Computed values

AlN, complex of Ti on the Al site and Ca on the Al site, charge +1, spin 1/2, about C1 symmetry, nucleus: Al with 4 N at 1.86 to 1.94 Å, 1.94 Å from the atom with the most spin
functional: DD-PBE0 on HSE06 geometries
remark: the isotropic part lacks core polarization
²⁷Al isotropic hyperfine coupling constant: -21.0 MHz
²⁷Al anisotropic hyperfine constant b (A∥ = a + 2b): 0.91 MHz

alpha-Al₂O₃, complex of Zn on the Al site and Ge on the Al site, charge -1, spin 1/2, about C3 symmetry, nucleus: Al with 6 O at 1.83 to 1.99 Å, 2.82 Å from the atom with the most spin, mean of 3 alike
functional: r2SCAN on HSE06 geometries
remark: this charge is never the stable one; the isotropic part lacks core polarization
²⁷Al isotropic hyperfine coupling constant: -4.02 MHz
²⁷Al anisotropic hyperfine constant b (A∥ = a + 2b): 0.48 MHz